Simulation summary

Experimentally, Ca2CuO3 (Immm) has a density of 4.28 g/cm³ (single crystal, directly measured density).
Q: What does r2SCAN+rVV10 give for dicalcium cuprate (Ca$_2$CuO$_3$) (Immm, No. 71)?
A: The mass density is 4.32 g/cc, the formation energy ΔE$_{cp}$ relative to the most competing phases is -6 meV/atom and the cohesive energy (E$_{coh}$) is 5.32 eV/atom.